Computed values

Crystal & Space group & System & Method & Result \\
\hline
tetragonal ordered Hf$_{0.5}$Zr$_{0.5}$Se$_2$ & I$\bar{4}$m2, #119 & +3% axial strain in the [001] direction & PBE & strain-induced change in total energy 1.811 meV atom⁻¹; uniaxial stress (+ tensile, − compressive) 0.711 GPa \\
Li2FeNi3O8 & R-3m & +2.25% biaxial strain in the (0001) plane, other dimensions held & SevenNet-l3i5 (machine-learned potential) & strain-induced change in total energy 8.072 meV atom⁻¹; half-trace of the in-plane stress tensor (compression negative) 5.567 GPa \\
orthorhombic CHf$_2$N$_2$Ti & Imm2, #44 & +2.25% isotropic strain within the (001) plane & SevenNet-0 (machine-learned potential) & strain-induced change in total energy 15.47 meV atom⁻¹; half-trace of the in-plane stress tensor (compression negative) 9.569 GPa \\
α-Si3N4 & P31c & +1.5% biaxial strain in the (0001) plane, other dimensions held & GFN1-xTB (tight binding) & strain-induced change in total energy 6.821 meV atom⁻¹; half-trace of the in-plane stress tensor (compression negative) 6.214 GPa \\